{"formula": "In2S3", "sg": "Cc", "xc": "DFT-HSE06", "net magnetic moment μ [μB/atom]": 0.00}
{"formula": "ordered AlSb0.5P0.5", "sg": "I-42d", "xc": "AFQMC on cohesion (with the RPA's size correction)", "atomisation energy per atom calculated with AFQMC [eV per atom]": 3.866, "correlation fraction of the cohesive energy (E_coh^corr/E_coh) [%]": 43}
{"formula": "Ca5Al2", "sg": "R-3m", "xc": "DFT-r2SCAN", "enthalpy of formation [eV per atom]": -0.16}
{"formula": "AgPSe3", "sg": "C2/m", "xc": "DFT-r2SCAN", "average volume per atom [Å3/atom]": 24.5}
{"formula": "MnFePd6", "sg": "P4/mmm", "xc": "PBEsol+DMFT at 600 K with a fixed double counting, paramagnetic", "DMFT bandgap Eg in the PM phase [eV]": 0.0, "equal-time local moment from DMFT [Bohr magnetons]": 4.226, "DMFT local moment m_loc on long timescales [Bohr magnetons]": 4.15}
{"formula": "KLiBeH4", "sg": "P6_3", "xc": "DFT-r2SCAN", "average volume per atom [Å3/atom]": 12.3}
{"formula": "D019 Mn3Ge(0001) slab", "xc": "DFT-r2SCAN", "surface formation energy [J/m²]": 1.26}
{"formula": "BaMn2Ru4O11", "sg": "P63mc", "xc": "DFT-r2SCAN", "net magnetic moment μ [μB/atom]": 0.11}
{"formula": "KIF4", "sg": "I4/mcm", "xc": "DFT-HSE06", "calculated band gap [eV]": 4.50}
{"formula": "BiCu3O6", "sg": "Cmmm", "xc": "DFT-r2SCAN", "average volume per atom [Å3/atom]": 11.2}
{"formula": "Rb8Co3O8", "sg": "C2/m", "xc": "DFT-r2SCAN", "enthalpy of formation [eV per atom]": -1.40}
{"formula": "antiperovskite Sc3InN", "sg": "Pm-3m", "xc": "DFT-r2SCAN", "density ρ [g/cm3]": 4.95, "E_hull (compound itself excluded from the hull) [meV atom⁻¹]": -113, "cohesive energy Ec [eV per atom]": 5.13, "density of states at the Fermi level [per eV per atom]": 0.47}
{"formula": "Fe6Ga2N", "sg": "P4/mmm", "xc": "DFT-r2SCAN", "highest magnetic moment on any atom [Bohr magnetons]": 2.72, "Js [T]": 0.62, "magnitude of the spin polarisation of the Fermi-level density of states [%]": 11, "ferromagnetic stabilization energy relative to the lowest competing magnetic order [meV per magnetic atom]": -31}
{"formula": "PtCrO4", "sg": "Cmmm", "xc": "DFT-r2SCAN", "enthalpy of formation [eV per atom]": -1.40}
{"formula": "ordered MgTe0.2Se0.8", "sg": "Immm", "xc": "DFT-r2SCAN", "bulk modulus B [GPa]": 62}
{"formula": "orthorhombic SrGe2", "xc": "DFT-HSE06", "calculated band gap [eV]": 0.77}